{"compound": "clean a-InGaZnO4 slab", "system": "C atom (bonded to 3 H and N; one of 8 alike) of intact adsorbed Zr(NMe2)4, adsorption density 0.86 nm⁻²", "method": "HSE06 ΔSCF on r²SCAN+rVV10 geometries", "remark": "not checked against measurements; one small patch, and a learned potential made the glass; partly dissociated, with a bond stretched by over 18%", "C 1s core-electron binding energy shift (ΔCEBE) from C attached to 3 H and one N in gaseous Zr(N(CH3)2)4 [eV]": 0.35}
{"compound": "PhSH adsorbed on α-cristobalite SiO2(101) with 2.4 OSiMe3 and 2.4 OH per nm²", "system": "coverage 0.61 per nm², intact", "method": "r²SCAN+rVV10", "remark": "distant slab atoms move, so it may depend on the cell's size; one of several forms of this termination", "slab deformation energy [eV]": 0.10, "deformation energy of the adsorbate [eV]": 0.03, "interaction energy between the distorted adsorbate and distorted surface [eV]": -0.80, "dispersion component of the adsorption energy from the nonlocal correlation functional [eV]": -0.40}
{"compound": "hydroxylated monoclinic HfO2(-111) surface (2.3 terminal OH/nm², 2.3 bridging OH/nm²)", "system": "O atom (in C9H24HfN3O3; bonded to H and O; donating an H bond to O) of the adsorbed product of the step O-Hf(NEtMe)3* + O3 → O-Hf(NEtMe)2(NMeCHMe-OOOH)* (earlier: Hf(NEtMe)4 binds at O-H and loses NEtMe as HNEtMe), adsorption density 0.76 nm⁻²", "method": "r²SCAN ΔSCF on r²SCAN+rVV10 geometries", "remark": "its lab check passed, but had no case like this; the product may have lower forms", "initial-state term of ΔE_B(O 1s) relative to the substrate line [eV]": 3.00}
{"compound": "C2H5* dissociation into CH3* and CH2* on Ru(10-15)", "method": "rev-vdW-DF2", "remark": "this method missed its lab check", "activation barrier relative to the adsorbed reactant [eV]": 1.01}
{"compound": "Mo", "space_group": "Im-3m", "system": "freestanding 1.42-nm-thick (100)-oriented thin film, 9-layer slab", "method": "RPBE on rescaled r²SCAN geometries", "remark": "not checked against measurements", "energy ΔE above the bulk crystalline phase (T = 0 K) [eV atom⁻¹]": 0.427, "surface excess energy based on nominal area at 0 K [J/m²]": 3.06}
{"compound": "chlorine-terminated silicon (100) in the 2×1 reconstruction (one Cl at each end of every dimer)", "system": "one impact of a neutral 35 eV Ar atom, incident along the normal, on a line that passes 1.91 Å from Si 1.2 Å below the top and 0.14 Å from Si 2.5 Å below the top, slab at 0 K, at the moment of the greatest force on the projectile", "method": "RPBE on r²SCAN geometries", "remark": "not checked against measurements; one trajectory, not a mean", "potential energy V (zero for the slab at rest with the projectile far away) [eV]": 18.76}